Calculated properties

[r²SCAN+rVV10//rev-vdW-DF2] the reaction CH2OH* → HCHO* + H* on Al/Ir-terminated IrAl(110) (remark: not checked against measurements): ΔrE for separately adsorbed species = -0.43 eV
[rev-vdW-DF2] single N dopant replacing a host atom 3.7 Å under the Rh(100) surface, relaxed N position: off-site (remark: this method missed its lab check on pure metals): E_form(N_Rh) with respect to NH₃(g) − 3/2 H₂(g) and solid Rh = 3.60 eV
[DFT-r2SCAN] In-Ga-Zn oxide (amorphous, 10:1:1 metal atomic ratio), O atom (bonded to 3 In and 1 Ga; 2.52 Å from the defect) at interstitial H (charge -1; as a hydroxyl; nearest metals In at 2.6 Å, Ga at 2.7 Å, In at 2.7 Å, In at 2.7 Å and In at 2.8 Å) (remark: such values missed their lab check; a learned potential made the glass; it may ionize in a larger cell; metals trap two of the electrons, and in HSE06 such forms are almost never as stable as charge +1): ¹⁷O quadrupole coupling constant (C_Q) = 2.32 MHz, asymmetry parameter of the nuclear quadrupole interaction = 0.64
[dielectric-dependent range-separated hybrid r²SCAN] interstitial S inside the layer in free-standing monolayer MoSSe (Janus 2H) (remark: the same atoms are lower as another defect; such values missed their lab check): (+/2+) charge transition level above the VBM = 0.12 eV, (+/2+) charge transition level below the CBM = 2.47 eV, ε(+2/+1) vs. vacuum = -6.21 eV, (0/+) charge transition level above the VBM = 0.84 eV, (0/+) charge transition level below the CBM = 1.75 eV, ε(+1/0) vs. vacuum = -5.49 eV
[scalar-relativistic LDA] an isolated pair of neutral Zr and Pb atoms, lowest electronic state found, relative to the separate atoms (remark: not checked against measurements; lacks spin-orbit coupling, which matters here): potential energy of interaction with the atoms 1.1 Å apart = 185.1 eV, potential energy of interaction with the atoms 1.2 Å apart = 122.7 eV, potential energy of interaction with the atoms 1.3 Å apart = 82.20 eV, potential energy of interaction with the atoms 1.4 Å apart = 55.19 eV, potential energy of interaction with the atoms 1.5 Å apart = 36.77 eV, potential energy of interaction with the atoms 1.6 Å apart = 23.94 eV
[rev-vdW-DF2//r²SCAN+rVV10] OH/NH-covered β-Si₃N₄(0001), with 6.0 OH nm⁻² and 6.0 NH nm⁻², reaction O-[C3H9Si]* + Hf(NMe2)4 → O-Hf(NMe2)3* + [C3H9Si]NMe2 (Hf(NMe2)4 = tetrakis(dimethylamido)hafnium) at a full inhibitor layer of (dimethylamino)trimethylsilane (bound by SiMe3(NMe2) + H* → SiC3H9* + C2H7N; 2.0 per nm²), 1.50 nm² periodic slab model (remark: not checked against measurements; the slab has a lower form): ΔE, separated reactants → adsorbed products = 1.34 eV, overall energy change of reaction from isolated reactants to isolated products = -0.62 eV
[rev-vdW-DF2//r²SCAN+rVV10] amorphous TiO₂ surface with an OH density of 4.1 nm⁻², reaction O-H* + Hf(NMe2)4 → O-Hf(NMe2)3* + HNMe2 (Hf(NMe2)4 = tetrakis(dimethylamido)hafnium) at a full inhibitor layer of butylphosphonic acid (bound by BuPO3H2 + OH* → PC4H10O3* + H2O; 3.4 per nm²), less one molecule per cell,, 1.46 nm² periodic slab model (remark: not checked against measurements; an unconfirmed saddle; one patch of a glass that a learned potential made; the reference layer relaxed to a lower form): saddle-point energy relative to the isolated reactants = 0.41 eV, energy barrier with respect to the adsorbed state = 1.02 eV, shift of the transition-state energy by the inhibitor, inhibited less uninhibited surface, each at its best site = 2.18 eV
[PBEsol ΔSCF on r²SCAN+rVV10 geometries] bare Ir(111), Cl atom (in Cl2Ti; bonded to Ti, and to Ir of the surface) of the adsorbed product of the step TiCl3* → TiCl2* + Cl* (earlier: TiCl4 dissociates at its bond to Cl), coverage 0.98 per nm² (remark: its lab check passed, but had no case like this; the product may have lower forms): chlorine 2p3/2 electron binding energy below the Fermi level after calibration against a single experimental peak = 198.61 eV